Simulation summary

compound & theory & field gradient Vzz (W) [×10²¹ V/m²] & field gradient's asymmetry (W) \\
\hline
3R-WS2 & r2SCAN+rVV10 & -17.5 & 0.00 \\